Simulation summary

We ran GGA-PBEsol on the band of the symmetric Ge-H stretch of GeH3 bonded to Ge (one mode per cell) at the reacting site after the step Ge2H6(g) → GeH3* + GeH3* (at neighbouring atoms of two dimers in one row (bare Si and bare Ge)) on (001) face of silicon (2×1 structure, rest of the surface covered with H) (2.4 nm² cell) (remark: not checked against measurements; the product may have lower forms; rough, from few k-points) and found that its infrared intensity (per cell, summed over both in-plane directions) is 5.7 km/mol. We ran r2SCAN on HSE06 geometries on a Ge-on-In substitution next to a N-on-O substitution ($\mathrm{Ge_{In}}$–$\mathrm{N_{O}}$) in c-indium oxide (charge +1, spin 1/2, on the In site with 6 O at a mean 2.18 Å, about C1 symmetry, nucleus: O with 4 In at 2.14 to 2.23 Å, 2.85 Å from the atom with the most spin) (remark: this charge is never the stable one) and found that its quadrupole coupling eQVzz/h of ¹⁷O is 1.01 MHz and its net spin on the atom (in its Voronoi cell) is 0.045 electrons. We ran PBEsol + Boltzmann transport with a constant mean free path on D022 Ni$_{3}$V (space group I4/mmm) (r2SCAN structure) (remark: the same calculation in r2SCAN missed its lab check; a component's sign depends on the scattering that is assumed) and found that its ordinary weak-field Hall coefficient at 295 K (negative if electron-like) (field along a) is 0.802 ×10⁻¹⁰ m³/C, its ordinary weak-field Hall coefficient at 295 K (negative if electron-like) (field along c) is -0.346 ×10⁻¹⁰ m³/C and its ordinary weak-field Hall coefficient at 295 K (negative if electron-like) (averaged over directions) is 0.420 ×10⁻¹⁰ m³/C. When gaseous GaH3(PMe3) (name: trihydrido(trimethylphosphine)gallium) is calculated with ωB97M-V//ωB97X-D3(BJ) (remark: not checked against measurements; the ion is at best metastable), the anion vertical detachment energy (the anion is in loosely held pieces) is 1.12 eV. When a •Si≡O_3 centre near the Si(001)/SiO$_{2}$ interface (model 2) (2.6 Å into the amorphous SiO2 from interface 1, total charge 0, reaction: Si-H + NH3 → Si-NH2 + H2) is calculated with r²SCAN (remark: one path at one site in one model; not checked against measurements), the energy of the initial state relative to the neutral passivated site alone and NH3 in the gas is -0.19 eV, the energy of the transition state relative to the neutral passivated site alone and NH3 in the gas is 1.98 eV and the energy of the final state relative to the neutral passivated site alone and NH3 in the gas is -0.37 eV. When a Si atom (in Cl2Si; bonded to 2 Cl, and to O and Ru of the surface) of reacted SiCl4 (split into Cl2Si (on O and Ru) and 2 × Cl (on Ru)) on (0001) face of ruthenium with 25% of its hcp hollows filled by oxygen in a 2×2 superstructure (coverage 0.99 per nm²) is calculated with r2SCAN ΔSCF on r2SCAN+rVV10 geometries (remark: its lab check passed, but had no case like this; other products may be lower), the core-level Si 2p3/2 binding energy (from the Fermi level, calibrated to one measured line) is 100.80 eV. When a 5-layer stack of MoS2 in AbA BaB CbC BcB CbC stacking (sites lettered from the bottom, anions in capitals) is calculated with r2SCAN+rVV10 (remark: not checked against measurements), the mean electrostatic potential at layer 2's atoms minus layer 1's (from the bottom) is 8.7 mV, the electron transfer upward from layer 1 to layer 2 is -0.05 ×10¹² cm⁻², the mean electrostatic potential at layer 3's atoms minus layer 2's (from the bottom) is 56.2 mV, the electron transfer upward from layer 2 to layer 3 is -1.78 ×10¹² cm⁻², the mean electrostatic potential at layer 4's atoms minus layer 3's (from the bottom) is -0.5 mV and the electron transfer upward from layer 3 to layer 4 is 0.03 ×10¹² cm⁻². We ran ωB97M-V//ωB97X-D3(BJ) on the gas-phase reaction Ru(dmbd)(CO)2 + cyclo[NHSiH2NHSiH2] → RuH(cyclo[NSiH2NHSiH2])(dmbd)(CO)2 (second reactant: a molecular model of a silazane ring of two Si; surface modeled: silicon nitride; dmbd: 2,3-dimethylbutadiene) (remark: not checked against measurements; the pair has a much lower bound form, so the molecule may stay on the site instead; a structure keeps a stray imaginary mode) and found that its reaction enthalpy at 298 K is -4.3 kJ/mol, its Gibbs energy of reaction at 100 °C and 1 bar is 64.8 kJ/mol, its Gibbs energy of reaction at 200 °C and 1 bar is 83.6 kJ/mol, its Gibbs energy of reaction at 300 °C and 1 bar is 102.2 kJ/mol and its Gibbs energy of reaction at 400 °C and 1 bar is 120.7 kJ/mol. When an isolated B⁰–B⁰ atom pair (lowest electronic state found, spin-unrestricted) is calculated with scalar-relativistic r2SCAN, the net number of unpaired spins (0.6 Å apart) is 0.00, the net number of unpaired spins (0.7 Å apart) is 0.00, the net number of unpaired spins (0.8 Å apart) is 0.00, the net number of unpaired spins (0.9 Å apart) is 0.00, the net number of unpaired spins (1 Å apart) is 4 and the net number of unpaired spins (1.1 Å apart) is 4. We ran CCSD(T)//ωB97X-D3(BJ) on the F-loss channel forming TaH$_{2}$⁻ in DEA to gaseous TaH$_{2}$F (remark: not checked against measurements; a ground state's spin is unsure) and found that its thermochemical threshold energy at 0 K is 5.85 eV. We ran PBEsol ΔSCF on r2SCAN geometries on Na on Zn's site next to Si on Zn's site in wurtzite ZnO (space group P63mc) (charge +1, atom: O with 1 Si at 1.63 Å, 2 Zn at 2.07 to 2.09 Å and 1 Na at 2.26 Å, 1.6 Å from the defect) (remark: such values missed their lab check) and found that its core-level O 1s binding-energy shift (relative to the perfect crystal) is 1.30 eV. We ran transition-state theory on r2SCAN+rVV10 on the reaction O-H* + SiH(NMe2)3 → O-Si(NMe2)3* + H2 (first ligand exchange) on low-cristobalite SiO$_{2}$(101) with 4.9 single silanol groups per square nanometre (1.63 nm² cell) (remark: this method missed its lab check on barriers) and found that its log10 of the rate constant of crossing the barrier in s⁻¹ (from the adsorbed state, 100 °C) is -9.9, its log10 of the rate constant of crossing the barrier in s⁻¹ (from the adsorbed state, 200 °C) is -5.0, its log10 of the rate constant of crossing the barrier in s⁻¹ (from the adsorbed state, 300 °C) is -1.8 and its log10 of the rate constant of crossing the barrier in s⁻¹ (from the adsorbed state, 400 °C) is 0.4.